Calculations on the reaction [C4H9S]* + AlCl3 → Cl* + [C4H9S]AlCl2 at a full inhibitor layer of butanethiol (bound by BuSH → C4H9S* + ½ H2; 5.7 per nm²) on Ru (0001), bare (1.57 nm² of surface per supercell) with rev-vdW-DF2//r2SCAN+rVV10 (remark: not checked against measurements) yield a ΔE, separated reactants → adsorbed products of 0.91 eV.
With optB88-vdW//r2SCAN+rVV10, we obtain for the reaction O-[C3H9Si]* + MoO2Cl2 → O-MoOCl2(O[C3H9Si])* at a full inhibitor layer of (dimethylamino)trimethylsilane (bound by SiMe3(NMe2) + H* → SiC3H9* + C2H7N; 2.8 per nm²) on amorphous SiO2 film surface with an areal OH density of 4.1/nm² (1.45 nm² of surface per supercell) (remark: not checked against measurements; one patch of a glass that a learned potential made; the slab has a lower form) a ΔE, separated reactants → adsorbed products of -0.36 eV.
Calculations on *CH3C(C)CH → *CH3C(C)C + *H over Rh(111) with r2SCAN+rVV10//rev-vdW-DF2 (remark: not checked against measurements; the slab's lower magnetic state isn't used) yield a reaction energy with each species adsorbed separately of 0.15 eV.
With optB88-vdW//r2SCAN+rVV10, we obtain for the reaction SiMe2(C2H4CF3)(NMe2) → C7H15F3NSi* + H* (by C-H scission; SiMe2(C2H4CF3)(NMe2) = (dimethylamino)dimethyl(3,3,3-trifluoropropyl)silane) on Mo (110), bare (1.12 nm² of surface per supercell) (remark: not checked against measurements) a ΔE, separated reactants → adsorbed products of -2.01 eV.
Calculations on the reaction Ir(CH2CHCHCH2)(Cp)* + O* → Ir(CH2CHCCH2)(Cp)* + OH* on Ir(111) with rev-vdW-DF2 (remark: this method puts whole depositions too far uphill) yield a reaction energy with each species adsorbed separately of -2.93 eV.
Calculations on the reaction O-H* + MoO2Cl2 → O-MoO2Cl* + HCl at a full inhibitor layer of butanethiol (bound by BuSH + OH* → C4H9S* + H2O; 3.1 per nm²), less one molecule per cell, on amorphous Ta2O5 film surface with an areal OH density of 4.7/nm² (1.27 nm² of surface per supercell) with r2SCAN+rVV10 (remark: not checked against measurements; one patch of a glass that a learned potential made; the slab has a lower form) yield a ΔE, separated reactants → adsorbed products of -0.59 eV.
Calculations on the etch step *NbF3 + *F → NbF4(g) (the Nb is an adatom, and takes F from the terrace) on Nb(110) with a terrace F coverage of 0.8 nm⁻² (periodic surface cell, 1.23 nm² in area) with RPBE//r2SCAN+rVV10 (remark: not checked against measurements) yield a ΔE_rxn before desorption of the products of 0.43 eV and a ΔE_reaction (product adsorbed, most stable form found) of -0.17 eV.